When the reaction Rh(acac)(cod)* + H* → Rh(cod)* + Hacac* on Rh(211) precovered with 11.2 H per nm² (1.78 nm² cell, Hacac: acetylacetone (enol), acac: acetylacetonate, cod: 1,5-cyclooctadiene) is calculated with harmonic transition-state theory on optB88-vdW//rev-vdW-DF2 (remark: the same calculation in rev-vdW-DF2 missed its lab check on clean surfaces' barriers; the barrier may be too high, as the path starts above the reactants' lowest state; the barrier may be too low, as DFT didn't follow the whole path; DFT didn't follow the whole path; may be too fast, as any rise to the separated fragments isn't counted), the log10 of the forward rate constant in s⁻¹ (200 °C, per site at unit coverages) is 1.7, the log10 of the forward rate constant in s⁻¹ (300 °C, per site at unit coverages) is 3.7 and the log10 of the forward rate constant in s⁻¹ (400 °C, per site at unit coverages) is 5.1. When an O atom (of a hydroxyl; neighbours Ga at 1.88 Å (which has 4 O), Zn at 2.07 Å (5 O); H at 0.969 Å; 0.97 Å from the defect) at interstitial H (charge +1; as a hydroxyl; nearest metals Ga at 2.4 Å, Zn at 2.5 Å, Ga at 2.8 Å, Zn at 2.9 Å and Ga at 3.1 Å) in amorphous 3:2:1 indium-gallium-zinc oxide (1 eV broadening applied, energy calibrant: measured ZnO peak) is calculated with LAK with a full core hole on r²SCAN geometries (remark: not checked against measurements; a learned potential made the glass), the peak cross-section of the O K-edge absorption (the only peak) is 1.58 Mb. We ran r²SCAN+rVV10 on Mn substituting for Al at the coincidence interface of NiAl(110) with two sheets of graphene (most stable site, solute coverage 1 atom/1.04 nm², coincidence of 9:20 surface cells, twist angle 30°, in-plane strain in graphene of 0.8% and -1.2%) (remark: an idealized interface, with no sites tried inside the graphene) and found that its shortest Mn-Ni distance from the solute is 2.42 Å, its shortest Mn-Al distance from the solute is 2.85 Å, its Bader charge of the Mn solute is 0.60 e, its Hirshfeld magnetic moment of the Mn solute is 3.54 μB and its Voronoi volume of the Mn solute is 11.7 Å³. We ran r²SCAN with HSE06 band edges on the Oᵢ defect in InAl₃As₄ (P-43m, No. 215) (ordered phase of the alloy, optimal growth conditions for incorporation, O chemical potential -4.68 eV relative to its elemental reference) (remark: a lower state may be missing; not checked against measurements) and found that its formation energy with Fermi level at valence band top (charge +2) is 3.21 eV, its formation energy with Fermi level at valence band top (charge 0) is 3.15 eV, its formation energy with Fermi level at valence band top (charge -2) is 4.97 eV and its formation energy with Fermi level in mid gap is 2.82 eV. We ran HSE06 ΔSCF on r²SCAN geometries on a Zn atom (neighbours O at 2.00, 2.01 and 2.02 Å; H at 1.68 Å; nearest metal Zn at 3.05 Å; 1.68 Å from the defect) at two interstitial H from a split H2 (charge 0; as one H on metal and a hydroxyl; the metals nearest to either H are Zn at 1.7 Å, In at 2.1 Å, Zn at 2.5 Å, Zn at 2.5 Å and In at 2.7 Å) in amorphous InGaZnO₄ generated with a cooling rate of 270 K/ps (remark: not checked against measurements; a learned potential made the glass) and found that its core-level Zn 2p binding-energy shift (relative to its element's mean in the defect-free film) is 0.07 eV. We ran r2SCAN meta-GGA on N_O near the SiO₂/GaN polar-face interfaces (interface 2: N-polar GaN (000-1) vs. amorphous SiO₂, site 2.0 Å inside the SiO₂, bonded to 1 Ga + 1 Si) (remark: one site in one model; the same calculation in HSE06 missed its lab check) and found that its transition level above valence band of GaN (+2/+1) is 0.16 eV, its transition level above valence band of GaN (+1/0) is 0.73 eV and its transition level above valence band of GaN (0/-1) is 1.51 eV. We ran HSE06 hybrid DFT on Ga vacancy (V_Ga) near the heterojunction of pseudomorphic In₀.₅Ga₀.₅As with InP(001) (2.3 Å deep in In₀.₅Ga₀.₅As, measured from interface 1, 4-fold coordinated by As) (remark: one site in one model; one charge is only metastable; the defect moves or rebonds away from this site; not converged with the cell's size; this method missed its lab check) and found that its transition level above valence band of In0.5Ga0.5As (+3/+1) is -0.19 eV, its transition level below conduction band of In0.5Ga0.5As (+3/+1) is 0.70 eV, its transition level above valence band of InP (+3/+1) is 0.28 eV, its transition level below conduction band of InP (+3/+1) is 1.04 eV, its transition level above valence band of In0.5Ga0.5As (+2/+1) is -0.54 eV and its transition level below conduction band of In0.5Ga0.5As (+2/+1) is 1.06 eV. When CH₃ loss from Al(acac)(CH₃)₂* giving Al(acac)(CH₃)* + CH₃* on Pt(111) (acac: acetylacetonate) is calculated with RPBE//rev-vdW-DF2 (remark: this method puts whole depositions too far uphill; a bond is so stretched that an adsorbate may be little more than its pieces), the reaction energy (each species adsorbed separately) is -1.65 eV. We ran r2SCAN meta-GGA on an In atom (bonded to 5 O and 1 H; to 5 O without the defect; 2.22 Å from the defect) at an O vacancy with one H 2.9 Å away (charge -1; as H on metal; the missing O was bonded to 2 In, 1 Ga and 1 Zn; the metals nearest to the vacant site are Ga at 1.4 Å, In at 2.0 Å, In at 2.2 Å, Zn at 2.4 Å and Ga at 3.2 Å) in amorphous 3:1:1 indium-gallium-zinc oxide (remark: not checked against measurements; a learned potential made the glass; the structure isn't a minimum in HSE06; it may ionize in a larger cell; metals trap two of the electrons, and in HSE06 such forms are almost never as stable as charge +1; without the cell's charged background, about 0.2 eV higher per unit of positive charge; with the core hole its sign may differ) and found that its initial-state In 1s binding-energy shift (relative to its element's mean in the defect-free film) is -0.02 eV and its initial-state In 1s binding-energy shift (relative to the same atom without the defect) is 0.04 eV. We ran RPBE//r²SCAN+rVV10 on the etch step (*O)2Si(OH)2 + H2O(g) + H2O(g) → (*O)Si(OH)3 + *OH + H2O(g) (H2O breaking the Si-O back bond, with a second H2O as the proton's relay; once the site has reacted with 1 H2O) on a-SiO₂ slab carrying 1.4 free OH per nm² of surface (four-coordinate Si site, Si-O = 1.61/1.62/1.63/1.63 Å in the initial state, 1.63 Å bond dissociates, 1.45 nm² periodic cell) (remark: r2SCAN+rVV10 missed its lab check on barriers; one patch of a glass that a learned potential made; one site of one small amorphous model; the barrier may be largely the molecule's release from another site; the surface is metastable, as it has a lower form) and found that its activation barrier (from the adsorbed state) is 0.70 eV, its transition-state energy (relative to the separated reactants) is 0.63 eV and its reverse barrier (from the adsorbed products) is 0.49 eV. We ran r2SCAN meta-GGA on a Zn atom (with a share of the trapped electrons; neighbours O at 1.95, 1.98 and 2.02 Å; nearest metal In at 2.63 Å; 2.2 Å from the defect) at an O vacancy holding one H (charge -1; as H on metal; the missing O was bonded to 1 In, 1 Ga and 1 Zn; nearest metals Ga at 1.7 Å, In at 2.0 Å, Zn at 2.2 Å, Ga at 3.2 Å and Ga at 3.7 Å) in amorphous 1:4:1 indium-gallium-zinc oxide (remark: a learned potential made the glass; metals trap two of the electrons, and in HSE06 such forms are almost never as stable as charge +1) and found that its gain of s electrons in the atom's sphere (relative to the same atom without the defect) is 0.06. When S_O-S_O in monoclinic gallium(III) oxide (charge +2, on the O site with 3 Ga at 1.84 to 1.94 Å, atom: O with 4 Ga at 1.90 to 2.09 Å, 3.0 Å from the defect) is calculated with PBEsol ΔSCF on r²SCAN geometries (remark: such values missed their lab check), the core-level O 1s binding-energy shift (relative to the same site in the perfect crystal) is 0.76 eV and the core-level O 1s binding-energy shift (relative to the mean over O's sites in the perfect crystal) is 0.87 eV.